A neutral missing titanium atom in Ti2N (dititanium nitride) [No. 136] (rich limits set by the pure elements or spontaneous vacancies, ignoring other compounds) was studied in PBEsol on r2SCAN geometries (remark: not checked against measurements), where its formation energy (Ti-rich) equals 4.10 eV and its formation energy (N-rich) equals 1.89 eV.
HCOO_ad on the molybdenum (110) facet already bearing Cp ligands at a surface density of 2.3 nm⁻² (1.75 nm² cell) was studied in r2SCAN+rVV10//rev-vdW-DF2 (remark: the same calculation in rev-vdW-DF2 missed its lab check on clean surfaces), where its formation energy (against H2O(g), CH4(g) and H2(g)) equals -0.22 eV.
one F atom replacing one O atom in amorphous In-Ga-Zn oxide (In:Ga:Zn atomic ratio 1:1:2) (at an O site originally bonded to Ga at 1.92 Å, Zn at 1.94 Å, Zn at 2.03 Å, In at 2.20 Å, Fermi level at the conduction band minimum, against ½F2 and ½O2) was studied in r²SCAN (remark: a learned potential made the glass; not checked against measurements; one site in one model; in a larger cell the conduction band may take its electrons; the ion has left its site, so it's more like an interstitial near a neutral vacancy; includes a lasting rearrangement of the glass), where its formation energy (charge -1) equals 0.80 eV.
substitutional F at the O site in amorphous InGaZnO4 quenched at 3 K/ps (at an O site originally bonded to Zn at 1.97 Å, In at 2.10 Å, In at 2.27 Å, In at 2.45 Å, Fermi level at the conduction band minimum, against ½F2 and ½O2) was studied in HISS (remark: a learned potential made the glass; not checked against measurements; one site in one model), where its formation energy (charge +1) equals -0.91 eV.
interstitial Cl in amorphous In-Ga-Zn oxide (In:Ga:Zn = 4:1:1) (at a site where it rests at charge -1 as a chloride ion, with Cl bonded to Zn at 2.53 Å, In at 2.68 Å, In at 2.71 Å, In at 2.93 Å, Fermi level at the conduction band minimum, against ½Cl2) was studied in HSE06 (relaxed in HSE06) (remark: a learned potential made the glass; not checked against measurements; one site in one model), where its formation energy (charge -1) equals -0.89 eV.
Within rev-vdW-DF2, cyclo[C(CH2CH3)(SiI2)CHCHCHCH]* on Ni/Si-terminated NiSi(111) (remark: this method missed its lab check) is found to have a formation energy (against CH4(g), SiH4(g), HI(g) and H2(g)) of 2.96 eV.
SiH3(ads) on IrSi(011) (b < a < c setting) with outermost Si layer was studied in optB88-vdW//rev-vdW-DF2 (remark: the same calculation in rev-vdW-DF2 missed its lab check; some starts fell apart, so it may be short-lived), where its formation energy (against SiH4(g) and H2(g)) equals -1.28 eV.
an O vacancy near the interface of monoclinic HfO2 with its (001) face on amorphous SiO2 (1.5 Å into the monoclinic HfO2 from interface 1, at a site bonded to 3 Hf, Fermi level at the VBM of monoclinic HfO2, against O2 molecules) was studied in HISS (remark: one site in one model; not checked against measurements), where its formation energy (charge +2) equals -1.31 eV, its formation energy (charge +1) equals 2.62 eV, its formation energy (charge 0) equals 7.22 eV, its formation energy (charge -1) equals 13.31 eV and its formation energy (charge -2) equals 20.12 eV.
Within rev-vdW-DF2, COOH adsorbed on Rh(111) with a precoverage of 3.0 CH2CHCH2 nm⁻² (1.01 nm² cell) (remark: this method missed its lab check on clean surfaces) is found to have a formation energy (against H2O(g), CH4(g) and H2(g)) of 1.14 eV and a change in adsorption energy from the clean surface (positive if weaker) of -0.02 eV.
Within r2SCAN+rVV10//rev-vdW-DF2, CH2CHCH adsorbed on Si-terminated C54-TiSi2(111) (remark: the same calculation in rev-vdW-DF2 missed its lab check) is found to have a formation energy (against CH4(g) and H2(g)) of 3.08 eV.
near-interfacial O_i defect in a SiO2/Si3N4 stack (2.9 Å into the amorphous Si3N4 from interface 1, bonded to 2 Si at charge +1, bonded to 2 Si at charge -2, Fermi level at the VBM of amorphous Si3N4, against O2 molecules) was studied in HSE06 (remark: one site in one model; includes a wider rearrangement of the stack; not converged with the cell's size; not checked against measurements), where its formation energy (charge -1) equals -0.12 eV.
amorphous indium gallium zinc oxide (In:Ga:Zn = 1:3:6 in atomic ratio) with interstitial oxygen (at a site where it rests at charge 0 as a peroxide ion, with O bonded to Ga at 1.92 Å, Zn at 2.13 Å, Zn at 2.19 Å, and O bonded to Zn at 2.08 Å, Ga at 2.08 Å, Fermi level at the conduction band minimum, against ½O2) was studied in r²SCAN (remark: a learned potential made the glass; not checked against measurements, and a related check on crystals missed; one site in one model), where its formation energy (charge 0) equals 0.80 eV.
Within RPBE//rev-vdW-DF2, star-C4 adsorbed on Ir(211) (star-C4: three bare carbon atoms around a fourth) (remark: the same calculation in rev-vdW-DF2 missed its lab check; the surface itself rearranges) is found to have a formation energy (against CH4(g) and H2(g)) of 7.83 eV.
CCO adsorbed on Ru(0001) with an O precoverage of 13.8 nm⁻² (1.02 nm² cell) was studied in optB88-vdW//rev-vdW-DF2 (remark: the same calculation in rev-vdW-DF2 missed its lab check on clean surfaces), where its formation energy (against CH4(g), H2O(g) and H2(g)) equals 4.14 eV and its change in adsorption energy from the clean surface (positive if weaker) equals 1.72 eV.
Within optB88-vdW//rev-vdW-DF2, CCHCHC adsorbed on Mo/Si-terminated tetragonal MoSi2(110) (remark: the same calculation in rev-vdW-DF2 missed its lab check) is found to have a formation energy (against CH4(g) and H2(g)) of 4.13 eV.
TaH3 surface species on a TaSi2(10-12) slab with silicon termination was studied in rev-vdW-DF2 (remark: this method missed its lab check; the surface itself rearranges), where its formation energy (against Ta(s) and H2(g)) equals -0.53 eV.
substitutional N on the O site in amorphous In-Zn-O (In:Zn = 1:1) (at an O site originally bonded to Zn at 1.96 Å, In at 2.02 Å, In at 2.14 Å, Fermi level at the conduction band minimum, against ½N2 and ½O2) was studied in DD-PBE0 (remark: a learned potential made the glass; not checked against measurements, and a related check on crystals missed; a single hole may be bound too weakly; one site in one model), where its formation energy (charge 0) equals 4.57 eV.
Within rev-vdW-DF2, SiClCH3 adsorbed on the Co/Si-terminated CoSi(100) surface (remark: this method missed its lab check) is found to have a formation energy (against CH4(g), SiH4(g), HCl(g) and H2(g)) of -1.65 eV.
Mo/N-terminated β-Mo2N(001) with adsorbed Mo(NH3)Br2 was studied in RPBE//rev-vdW-DF2 (remark: the same calculation in rev-vdW-DF2 missed its lab check; some starts fell apart, so it may be short-lived), where its formation energy (against Mo(s), HBr(g), NH3(g) and H2(g)) equals -2.71 eV.
Within rev-vdW-DF2, SiF surface species on a NbSi2(10-12) slab with silicon termination (remark: this method missed its lab check) is found to have a formation energy (against HF(g), SiH4(g) and H2(g)) of -1.89 eV.
substitutional F on the O site in amorphous In-Zn-O (In:Zn = 1:2) (at an O site originally bonded to In at 2.11 Å, In at 2.13 Å, In at 2.26 Å, In at 2.32 Å, Fermi level at the conduction band minimum, against ½F2 and ½O2) was studied in r²SCAN (remark: a learned potential made the glass; not checked against measurements; one site in one model; includes a lasting rearrangement of the glass), where its formation energy (charge +1) equals -1.25 eV.
N on O's site in amorphous In-Zn oxide (In:Zn = 5:1) (at an O site originally bonded to In at 2.08 Å, In at 2.13 Å, In at 2.17 Å, In at 2.27 Å, Fermi level at the conduction band minimum, against ½N2 and ½O2) was studied in HSE06 (remark: a learned potential made the glass; not checked against measurements, and a related check on crystals missed; one site in one model), where its formation energy (charge +1) equals 5.42 eV and its formation energy (charge -1) equals 4.32 eV.
F interstitial in amorphous In-Ga-O (In:Ga = 1:1) (at a site where it rests at charge -1 as a fluoride ion, with F bonded to In at 2.16 Å, In at 2.28 Å, Fermi level at the conduction band minimum, against ½F2) was studied in HISS (remark: a learned potential made the glass; not checked against measurements; one site in one model), where its formation energy (charge -1) equals -3.97 eV.
interstitial hydrogen near the interface between amorphous Al2O3 and the underlying amorphous InGaZn4O7 (0.8 Å into the amorphous Al2O3 from interface 1, bonded to 1 O at charge +1, bonded to 1 Ga at charge -1, Fermi level at the VBM of amorphous InGaZn4O7, against H2 molecules) was studied in HISS (remark: one site in one model; not checked against measurements), where its formation energy (charge +1) equals -3.28 eV.
Within r2SCAN+rVV10//rev-vdW-DF2, Ta(CH3)Cl adsorbed on N-terminated ε-TaN(10-11) (remark: the same calculation in rev-vdW-DF2 missed its lab check) is found to have a formation energy (against Ta(s), CH4(g), HCl(g) and H2(g)) of -1.91 eV.
CH3N(ads) on PtSi(011) (b < a < c setting) with outermost Si layer was studied in rev-vdW-DF2 (remark: this method missed its lab check; the surface itself rearranges), where its formation energy (against CH4(g), NH3(g) and H2(g)) equals 1.00 eV.
an interstitial N2 molecule in amorphous In-Ga oxide (In:Ga = 2:1) (at a site beside a void where it rests at charge 0 as an N2 molecule, with N bonded to In at 2.58 Å, and N bonded to no metal, Fermi level at the conduction band minimum, against N2 gas) was studied in HSE06 (relaxed in HSE06) (remark: a learned potential made the glass; not checked against measurements; without dispersion; one site in one model; includes a lasting rearrangement of the glass), where its formation energy (charge 0) equals 1.06 eV.
Ru(CH3)Cl3 surface species on a RuAl(100) slab with aluminum termination was studied in r2SCAN+rVV10//rev-vdW-DF2 (remark: the same calculation in rev-vdW-DF2 missed its lab check), where its formation energy (against Ru(s), CH4(g), HCl(g) and H2(g)) equals -3.52 eV.
Within rev-vdW-DF2, AlHI surface species on an Al3Ta(110) slab with aluminum termination (remark: this method missed its lab check) is found to have a formation energy (against Al(s) and HI(g)) of -1.68 eV.
F on O's site in amorphous In-Ga-Zn oxide (In:Ga:Zn = 3:1:2) (at an O site originally bonded to Ga at 1.80 Å, In at 2.07 Å, In at 2.24 Å, Fermi level at the conduction band minimum, against ½F2 and ½O2) was studied in HISS (remark: a learned potential made the glass; not checked against measurements; one site in one model), where its formation energy (charge +1) equals -1.03 eV.
Cl_O in a-Ga2O3 (at an O site originally bonded to Ga at 1.83 Å, Ga at 1.91 Å, Ga at 1.92 Å, Fermi level at the conduction band minimum, against ½Cl2 and ½O2) was studied in HISS (remark: a learned potential made the glass; not checked against measurements; one site in one model), where its formation energy (charge +1) equals 3.79 eV.
Within HISS, interstitial O in amorphous In-Ga-Zn oxide (In:Ga:Zn = 2:1:3) (at a site where it rests at charge 0 as a peroxide ion, with O bonded to Zn at 2.14 Å, In at 2.27 Å, In at 2.34 Å, and O bonded to Zn at 2.06 Å, Zn at 2.07 Å, Ga at 2.23 Å, Fermi level at the conduction band minimum, against ½O2) (remark: a learned potential made the glass; not checked against measurements, and a related check on crystals missed; one site in one model) is found to have a formation energy (charge 0) of -0.15 eV.